Computed values

- Fe2GaVO6 (R3, #146), start: HSE06: spin-polarised G₀W₀@HSE06 (with r2SCAN+U's spin-orbit coupling added) band gap by G0W0 from HSE06 with spin-orbit coupling 2.23 eV, splitting of the conduction edge between the spins by G0W0 from HSE06 with spin-orbit coupling 1.76 eV, margin from the conduction edge up to the lowest empty d level by G0W0 from HSE06 with spin-orbit coupling 0.00 eV